2H-MoS2 (No. 194), Cr interstitial (Cr_i) by r²SCAN+rVV10 with HSE06 band edges (remark: a lower state may be missing; a charge may not be stable) => zero phonon line (electron capture at charge +2) 1.28 eV, relaxation energy (electron capture at charge +2) 0.08 eV, emission width at 300 K (electron capture at charge +2) 0.15 eV
alpha-GaN, substitutional Si impurity at the N site (Si_N) by HSE (remark: not checked against measurements) => zero phonon line (hole capture at charge -1) 1.73 eV, relaxation energy (hole capture at charge -1) 0.49 eV, mean phonon energy (hole capture at charge -1) 63 meV, lower bound on the Huang Rhys factor (hole capture at charge -1) 7.8, classical barrier to nonradiative capture (hole capture at charge -1) 0.79 eV, emission peak if radiative (hole capture at charge -1) 1.24 eV
hafnon (HfSiO4), Cl interstitial (Cl_i) by r²SCAN with HSE06 band edges (remark: a lower state may be missing; a charge may not be stable) => zero phonon line (electron capture at charge 0) 4.58 eV, relaxation energy (electron capture at charge 0) 1.82 eV, mean phonon energy (electron capture at charge 0) 64 meV, lower bound on the Huang Rhys factor (electron capture at charge 0) 28.7, classical barrier to nonradiative capture (electron capture at charge 0) 1.04 eV, emission width at 300 K (electron capture at charge 0) 0.87 eV
alpha-Si3N4, substitutional Y impurity at the Si site (Y_Si), at the 6c position, 4 × N at ⟨d⟩ = 1.74 Å by DD-RSH-CAM (remark: this method missed its lab check on levels) => zero phonon line (electron capture at charge 0) 5.17 eV, relaxation energy (electron capture at charge 0) 1.98 eV, emission peak if radiative (electron capture at charge 0) 3.18 eV, emission width at 300 K (electron capture at charge 0) 0.92 eV
w-AlN, substitutional Na impurity at the Al site (Na_Al) by DD-RSH-CAM => zero phonon line (electron capture at charge -1) 3.87 eV, relaxation energy (electron capture at charge -1) 0.82 eV, mean phonon energy (electron capture at charge -1) 79 meV, lower bound on the Huang Rhys factor (electron capture at charge -1) 10.4, classical barrier to nonradiative capture (electron capture at charge -1) 2.82 eV, emission peak if radiative (electron capture at charge -1) 3.05 eV
2H-WSe2, substitutional Pb impurity at the W site (Pb_W) by DD-RSH-CAM => zero phonon line (electron capture at charge 0) 0.90 eV, relaxation energy (electron capture at charge 0) 0.05 eV, emission peak if radiative (electron capture at charge 0) 0.85 eV, emission width at 300 K (electron capture at charge 0) 0.12 eV
α-Ga2O3 (R-3c), interstitial Cu by HSE (remark: a lower state may be missing; this method missed its lab check on levels) => zero phonon line (hole capture at charge +1) 2.80 eV, relaxation energy (hole capture at charge +1) 1.44 eV, mean phonon energy (hole capture at charge +1) 60 meV, lower bound on the Huang Rhys factor (hole capture at charge +1) 23.8, classical barrier to nonradiative capture (hole capture at charge +1) 0.32 eV, emission peak if radiative (hole capture at charge +1) 1.36 eV
corundum (Al2O3), substitutional Mn impurity at the Al site (Mn_Al) by HSE (remark: this method missed its lab check on levels) => zero phonon line (electron capture at charge 0) 4.25 eV, relaxation energy (electron capture at charge 0) 1.68 eV, mean phonon energy (electron capture at charge 0) 87 meV, lower bound on the Huang Rhys factor (electron capture at charge 0) 19.4, classical barrier to nonradiative capture (electron capture at charge 0) 0.97 eV, emission peak if radiative (electron capture at charge 0) 2.56 eV